Calculated properties

crystal & system & theory & remark & binding energy of H referenced to interstitial H (2.7 Å into the amorphous SiO₂), Fermi energy at mid-gap of Si, positive = bound [eV] & energy gained by binding H, relative to interstitial H 2.7 Å into a-SiO₂, for EF at the Si conduction-band edge [eV] \\
\hline
O vacancy with added H near the interface of HfO₂/SiO₂ on Si(001) (model 2) & 0.8 Å inside the amorphous SiO₂ layer from interface 1, the top (001) Si face & r²SCAN & one site in one model; the passivant doesn't stay bonded at the defect; its depth differs with its charge; not checked against measurements & -0.95 & -0.95 \\